Simulation summary

Formula & Case & Functional & Remark & Result \\
\hline
a-SiO2 slab with 4.1 surface OH per nm² & reaction O-[C6H12BO2]* + MoCl5 → O-MoCl4* + [C6H12BO2]Cl at a full inhibitor layer of pinacolborane (bound by HBpin + H* → BC6H12O2* + H2; 2.8 per nm²), in-plane cell area 1.45 nm², pressure of the gas 10 Pa & transition-state theory on rev-vdW-DF2//r²SCAN+rVV10 & not checked against measurements; one patch of a glass that a learned potential made; the reference layer relaxed to a lower form; the slab has a lower form; with estimated vibrations & k_B T² d ln k/dT for the reaction from the adsorbed state at 400 °C 2.16 eV; log10[k(400 °C)/s⁻¹] for the adsorbed precursor state reacting -4.0; decadic logarithm of the reverse reaction rate constant, k in s⁻¹, at 400 °C 8.0; log10 of the reaction probability at 400 °C -17.2 \\
Si(100)-(2×1), with one H on each dimer atom & reaction Si-H* + SiCl4 → Si-Cl* + SiHCl3, 1.18 nm² cell, gas at 10 Pa & transition-state theory on rev-vdW-DF2//r²SCAN+rVV10 & this method missed its lab check on sticking probabilities & k_B T² d ln k/dT for the reaction from the adsorbed state at 250 °C 1.51 eV; log10[k(250 °C)/s⁻¹] for the adsorbed precursor state reacting -2.5; decadic logarithm of the reverse reaction rate constant, k in s⁻¹, at 250 °C -3.7; log10 of the reaction probability at 250 °C -16.3 \\
Cu (111), bare & reaction Hf(NO3)4 → HfN4O12* (with its ring open) at a full inhibitor layer of butanethiol (bound by BuSH → C4H9S* + ½ H2; 6.1 per nm²), less one molecule per cell,, in-plane cell area 1.48 nm², pressure of the gas 10 Pa & transition-state theory on rev-vdW-DF2//r²SCAN+rVV10 & not checked against measurements; from a constrained structure, not a true saddle; the adsorbed precursor is ionized, so this holds only at about one per cell; the inhibitors move aside, over an unknown barrier; the top may be a constrained point on the way into the layer; with estimated vibrations & k_B T² d ln k/dT for the reaction from the adsorbed state at 250 °C 2.41 eV; log10[k(250 °C)/s⁻¹] for the adsorbed precursor state reacting -9.8 \\
a-HfO2 slab with 6.7 surface OH per nm² & reaction O-H* + Ru(EtCp)2 → O-Ru(EtCp)* + EtCpH (Ru(EtCp)2 = bis(ethylcyclopentadienyl)ruthenium) at a full inhibitor layer of bis(dimethylamino)dimethylsilane (bound by SiMe2(NMe2)2 + H* → SiC4H12N* + C2H7N; 1.7 per nm²), in-plane cell area 1.19 nm², pressure of the gas 10 Pa & transition-state theory on r²SCAN+rVV10 & not checked against measurements; a surface atom is drawn up, over an unknown barrier; an unconfirmed saddle; one patch of a glass that a learned potential made; with estimated vibrations & k_B T² d ln k/dT for the reaction from the adsorbed state at 250 °C 3.81 eV; log10 of the pre-exponential factor for the reaction from the adsorbed state in s⁻¹ at 250 °C 12.5; log10[k(250 °C)/s⁻¹] for the adsorbed precursor state reacting -24.2; decadic logarithm of the reverse reaction rate constant, k in s⁻¹, at 250 °C 7.7; log10 of the reaction probability at 250 °C -35.9 \\